Computed values

Task: estimate the r²SCAN result for MgZr4N5 (I4/m) (wavelength: 633, thickness: 10).
Answer: redness a* -8, yellowness b* 50, chroma C* 50, share of sunlight that a flat surface absorbs 34 %, transmittance of daylight through a film 10 nm thick 68 % and width of the hyperbolic range of photon energy 0.00 eV

Task: estimate the PBEsol result for cubic perovskite BaMoO₃ (Pm-3m) (wavelength: 633, thickness: 10).
Answer: redness a* 39, yellowness b* 79, chroma C* 88, share of sunlight that a flat surface absorbs 32 %, transmittance of daylight through a film 10 nm thick 96 % and width of the hyperbolic range of photon energy 0.00 eV

Task: estimate the r²SCAN result for 3R-NbS₂ (wavelength: 633, thickness: 10).
Answer: redness a* 1, yellowness b* -12, chroma C* 12, share of sunlight that a flat surface absorbs 69 %, transmittance of daylight through a film 10 nm thick 68 % and width of the hyperbolic range of photon energy 0.40 eV

Task: estimate the r²SCAN result for Zr9Pt11 (I4/m).
Answer: redness a* 3, least plasma energy over polarisations 2.33 eV, ratio of the second-greatest to the greatest of the three principal plasma energies 0.85, mean ε2 of the transitions between bands from 800 to 2500 nm 45.1, mean absorption of a small sphere in water from 700 to 1350 nm 5.5 μm² per μm³ and mean absorption of a small sphere in water from 400 to 700 nm 14.1 μm² per μm³

Q: What does r²SCAN give for MgTi4N5 (I4/m) (wavelength: 633, thickness: 10)?
A: The redness a* is 32, the yellowness b* is 26, the chroma C* is 41, the share of sunlight that a flat surface absorbs is 41 %, the transmittance of daylight through a film 10 nm thick is 75 % and the width of the hyperbolic range of photon energy is 0.00 eV.

Task: estimate the r²SCAN result for Y₂AsS (R-3m) (wavelength: 633, thickness: 10).
Answer: redness a* -6, yellowness b* -16, chroma C* 17, share of sunlight that a flat surface absorbs 49 %, transmittance of daylight through a film 10 nm thick 76 % and width of the hyperbolic range of photon energy 0.00 eV

Task: estimate the PBEsol result for Sc₃TiN₄ (Cmmm) (wavelength: 633, thickness: 10).
Answer: redness a* -2, yellowness b* -4, chroma C* 5, share of sunlight that a flat surface absorbs 57 %, transmittance of daylight through a film 10 nm thick 57 % and width of the hyperbolic range of photon energy 0.00 eV

Q: What does r²SCAN give for rock-salt ThN (Fm-3m) (wavelength: 633, thickness: 10)?
A: The redness a* is -7, the yellowness b* is 49, the chroma C* is 49, the share of sunlight that a flat surface absorbs is 35 %, the transmittance of daylight through a film 10 nm thick is 68 % and the width of the hyperbolic range of photon energy is 0.00 eV.

Q: What does PBEsol give for NbS (P-6m2) (wavelength: 633, thickness: 10)?
A: The redness a* is -5, the yellowness b* is -9, the chroma C* is 10, the share of sunlight that a flat surface absorbs is 43 %, the transmittance of daylight through a film 10 nm thick is 32 % and the width of the hyperbolic range of photon energy is 0.00 eV.

Q: What does PBEsol give for La₄SbTe₂ (I-42d) (wavelength: 633, thickness: 10)?
A: The redness a* is -1, the yellowness b* is -9, the chroma C* is 9, the share of sunlight that a flat surface absorbs is 48 %, the transmittance of daylight through a film 10 nm thick is 56 % and the width of the hyperbolic range of photon energy is 0.00 eV.

Q: What does PBEsol give for LiCu₂Ge (Fm-3m) (wavelength: 633, thickness: 10)?
A: The redness a* is -2, the yellowness b* is -21, the chroma C* is 22, the share of sunlight that a flat surface absorbs is 31 %, the transmittance of daylight through a film 10 nm thick is 55 % and the width of the hyperbolic range of photon energy is 0.00 eV.

Q: What does r2SCAN+rVV10 give for Mg₆GaGe₂ (Immm) (wavelength: 1240, thickness: 10)?
A: The redness a* is -1, the yellowness b* is -15, the chroma C* is 15, the share of sunlight that a flat surface absorbs is 56 %, the transmittance of daylight through a film 10 nm thick is 34 % and the width of the hyperbolic range of photon energy is 0.00 eV.

Q: What does r2SCAN+rVV10 give for LiCa₃Te₄ (Pm-3m) (wavelength: 633, thickness: 10)?
A: The redness a* is -3, the yellowness b* is -10, the chroma C* is 10, the share of sunlight that a flat surface absorbs is 78 %, the transmittance of daylight through a film 10 nm thick is 93 % and the width of the hyperbolic range of photon energy is 0.00 eV.